| crystal | symmetry | system | functional | remark | result |
|---|---|---|---|---|---|
| adsorbed H$_2$O on a bare monoclinic ZrO$_2$ ($\bar{1}$11) surface | - | not dissociated, surface concentration 0.75E14 cm-2 | RPA@PBEsol//r2SCAN+rVV10 | not checked against measurements; at best metastable, as a reacted form is lower in r2SCAN+rVV10 | adsorption energy (negative if bound) -1.14 eV |
| HfZrO4 | Cmmm | interstitial Ta | r2SCAN with HSE06 band edges | a lower state may be missing; spin-orbit coupling matters here, and is left out; less sure for a partly filled d or f shell; a charge may not be stable; the host's gap may be too narrow | transition level above valence band (+3/+2) 3.98 eV; transition level below conduction band (+3/+2) 1.31 eV; transition level above valence band (+2/+1) 4.00 eV; transition level below conduction band (+2/+1) 1.30 eV; transition level above valence band (+1/0) 4.17 eV; transition level below conduction band (+1/0) 1.13 eV |
| monoclinic hafnium dioxide | - | Re replacing Hf, energetically preferred configuration in each charge state | r2SCAN meta-GGA | the supercell may bias an open shell's anisotropy; not checked against measurements | lowest principal value of the elastic dipole (positive if it expands the crystal) (charge +1, Fermi level at the valence band top) -9.1 eV; middle principal value of the elastic dipole (positive if it expands the crystal) (charge +1, Fermi level at the valence band top) -6.5 eV; highest principal value of the elastic dipole (positive if it expands the crystal) (charge +1, Fermi level at the valence band top) -4.5 eV |
| amorphous In-Ga-Zn oxide (In:Ga:Zn = 5:1:6) | - | In atom (bonded to 5 O at 2.03 to 2.32 Å), defect-free, quenched sample 2 | HSE06 on r2SCAN geometries | such values missed their lab check, which had only other elements; a learned potential made the glass | quadrupole coupling C_Q of ¹¹⁵In -261 MHz |
| alpha-cristobalite SiO$_2$ (101) surface carrying 4.9 × 10¹⁴ NH$_2$/cm² | - | band of the N-H stretch of weakly hydrogen-bonded NH bonded to two Si (one mode per cell) at the reacting site after the step N-H* + SiMe3(NMe2) → N-SiMe3* + HNMe2, computational cell 1.6 nm² in area | DFT (PBEsol) | such values missed their lab check in r2SCAN+rVV10; one of several forms of this termination; the product may have lower forms | harmonic wavenumber 3199 cm-1 |
| low-density amorphous InGaZnO$_4$ (5.53 g/cm³) | - | Ga atom (neighbours O at 1.82, 1.84 and 1.88 Å; nearest metal In at 3.09 Å; 1.93 Å from the defect) with the most spin in its sphere at an O vacancy (charge +1; the missing O was bonded to 2 In and 2 Ga; nearest metals Ga at 1.9 Å, In at 2.1 Å, Ga at 2.5 Å, In at 2.6 Å and Ga at 3.4 Å) | r2SCAN meta-GGA | a learned potential made the glass; this form is never the stable one in HSE06 | net s spin on the atom (in its PAW sphere) 0.077 electrons; net p spin on the atom (in its PAW sphere) 0.094 electrons; net d spin on the atom (in its PAW sphere) 0.008 electrons |
| CH3N(CH3)CH2CH adsorbed on Ni/Si-terminated NiSi(010) (axes b < a < c) | - | - | rev-vdW-DF2 | this method missed its lab check | formation energy (against CH4(g), NH3(g) and H2(g)) 2.44 eV |
| the gas-phase ion-pair formation e⁻ + S(OH)(OEt) → S(OEt)⁺ + OH⁻ + e⁻ | - | - | ωB97M-V//ωB97X-D3(BJ) | not checked against measurements | thermochemical threshold energy at 0 K 10.10 eV |
| a-SiC:H with 42 at.% H (modeled as Si$_{40}$C$_{44}$H$_{60}$) | - | one HF molecule, passing through one cell's bottleneck ring (12 Si, 12 C), centered 1.52 Å from the nearest glass atom before insertion, nearest contact H···H = 1.15 Å | transition-state theory on r2SCAN+rVV10 | not checked against measurements; the glass is a bond-switching model; uncertain by an order of magnitude or more; a real film may be far more permeable | log10 of the permeability in mol/(m s Pa) (that cell's, dilute gas, 200 °C) -23.3; log10 of the permeability in mol/(m s Pa) (that cell's, dilute gas, 400 °C) -20.9 |
| zirconium osmium germanide (ZrOsGe) | P$\bar{6}$2m | r2SCAN lattice parameters and atomic positions | r2SCAN meta-GGA | - | ballistic conductance per area (across the (0001) plane) 0.740 ×10¹⁵ S/m²; ballistic conductance per area (across the (10-10) plane) 0.246 ×10¹⁵ S/m²; ballistic conductance per area (across the (11-20) plane) 0.246 ×10¹⁵ S/m²; ballistic conductance per area (across the (10-11) plane) 0.653 ×10¹⁵ S/m² |
| CHCHCCCHCH* → CHCHCCCH* + CH* over the Si-terminated (011) facet of IrSi (b < a < c) | - | - | harmonic transition-state theory on r2SCAN+rVV10//rev-vdW-DF2 | the same calculation in rev-vdW-DF2 missed its lab check on barriers | log10 of the forward rate constant in s⁻¹ (200 °C) -6.6; log10 of the forward rate constant in s⁻¹ (300 °C) -3.1; log10 of the forward rate constant in s⁻¹ (400 °C) -0.7; log10 of the backward rate constant in s⁻¹ (300 °C, per site at unit coverages) 6.9 |
| near-interface Si dangling-bond defect (two Ge neighbors, one Si neighbor) in HfO$_2$/SiO$_2$/strained Si$_{0.75}$Ge$_{0.25}$(001) (lattice-matched in plane to Si) | - | 0.6 Å into the Si0.75Ge0.25 from interface 4, the lower (001) face of Si0.75Ge0.25 against SiO2, total charge 0, reaction: Si-H → bare Si + H on a nearby anion | r2SCAN + transition-state theory with a kT/h prefactor | one path at one site in one model; the products have a lower arrangement; the same calculation in HSE06 missed its lab check | log10 of the zero-point-corrected reverse rate per second (at 125 °C) 8.5; log10 of the zero-point-corrected reverse rate per second (at 400 °C) 10.5 |